According to DFT (r2SCAN), a Zn atom (bonded to 4 O; 3.90 Å from the defect) at an O vacancy (charge 0; the missing O was bonded to 2 In and 1 Ga; nearest metals Ga at 1.2 Å, In at 1.8 Å, In at 2.6 Å, Ga at 3.3 Å and Zn at 3.6 Å) in InGaZnO4 (amorphous, low density, 5.53 g/cm³) (remark: not checked against measurements; a learned potential made the glass; with the core hole its sign may differ) has an initial-state zinc 1s core-electron binding energy minus its mean value in the film without defects of -0.18 eV and a Zn 1s binding energy shift in the initial-state approximation, relative to the same atom without the defect of 0.09 eV.